At the DFT (PBE) level, Cr$_{5}$Si$_{3}$B [P6$_{3}$/mcm, No. 193] shows a density of 5.89 g/cm³, an energy above competing phases of 62 meV/atom, a cohesive energy of 4.83 eV/atom and a states at Fermi level of 0.90 per eV per atom.
At the r2SCAN+U level, LaBi2NiReO9 [P21] shows a calculated least direct gap of 1.62 eV.
According to HSE06 hybrid DFT, RbAuSi$_{4}$As$_{4}$ [P2/m, No. 10] has a calculated least direct gap of 1.22 eV.
According to r2SCAN meta-GGA, CsCaZrF$_{7}$ [Cmcm, No. 63] has an energy of formation of -3.97 eV per atom.
According to r2SCAN meta-GGA, beta-MgAgSb [P4/nmm, No. 129] has a net moment of 0.00 μB per atom.
According to r2SCAN meta-GGA, Y$_{2}$ScC$_{4}$S [Immm, No. 71] has a net moment of 0.00 μB per atom.
At the DFT (PBE) level, Ag$_{4}$GeS$_{4}$ [I$\bar{4}$, No. 82] shows a net moment of 0.00 μB per atom.
At the r2SCAN+U level, Cs$_{2}$PbMnF$_{6}$ [P6$_{3}$/mmc, No. 194] shows a density of 5.31 g/cm³ and an energy above competing phases of 13 meV/atom.
At the r2SCAN+rVV10 level, TlAuI$_{4}$ [P2$_{1}$/c, No. 14] shows a volume of 38.0 Å³ per atom.
At the DFT (PBE) level, La2OsO5 [I4/m] shows a density of 7.43 g/cm³, an energy above competing phases of -30 meV/atom and a cohesive energy of 6.66 eV/atom.
According to DD-r2SCANH, SiPO$_{3}$N [R3, No. 146] has an excess of the least direct gap over the band gap by DD-r2SCANH of 0.03 eV.
At the r2SCAN meta-GGA level, NdDyMg$_{2}$ [P4/mmm, No. 123] shows a volume of 28.3 Å³ per atom.
According to r2SCAN meta-GGA, ScMnBe [Imma, No. 74] has an energy of formation of -0.13 eV per atom.
According to r2SCAN+rVV10, Cs$_{2}$Se$_{3}$ [Cmc2$_{1}$, No. 36] has a calculated band gap of 1.02 eV.
At the r2SCAN meta-GGA level, Ag$_{2}$ZnZr$_{2}$F$_{14}$ [C2/m, No. 12] shows a density of 4.42 g/cm³ and a cohesive energy of 4.57 eV/atom.
At the DFT (PBE) level, Zintl phase NaIn shows a density of 4.41 g/cm³, an energy above competing phases of -19 meV/atom, a cohesive energy of 1.85 eV/atom and a states at Fermi level of 0.28 per eV per atom. Measurements on it find a density of 4.7 g/cm³ (B32).
According to r2SCAN meta-GGA, CeNi4Zn [P-6m2] has a bulk modulus of 143 GPa.
At the r2SCAN meta-GGA level, Mn$_{2}$TlSbTe [P3m1, No. 156] shows a spin polarisation of a current along its best direction of 0.0 %, a largest altermagnetic splitting of 0.00 eV and a mean altermagnetic splitting of 0.000 eV.
According to r2SCAN+rVV10, La$_{2}$GaI$_{2}$ [P$\bar{3}$m1, No. 164] has a volume of 37.0 Å³ per atom.
At the r2SCAN+rVV10 level, KTlPbO$_{2}$ [C2/m, No. 12] shows a bulk modulus of 34 GPa.
At the HSE06 hybrid DFT level, Cs2ReF6 [P-3m1] shows a calculated band gap of 4.15 eV.
According to r2SCAN+U, Na$_{4}$Fe$_{5}$O$_{10}$ [P1, No. 1] has a density of 4.18 g/cm³ and an energy above competing phases of 28 meV/atom.
According to r2SCAN meta-GGA, HgNi2SbTe2 [P63/mmc] has a bulk modulus of 27 GPa.
According to a study of an altermagnet's splitting in HSE06 (with r2SCAN+rVV10's k-mesh correction), KTcF$_{6}$ [P4$_{2}$/mcm, No. 132] has a mean altermagnetic splitting in HSE06 of 0.001 eV.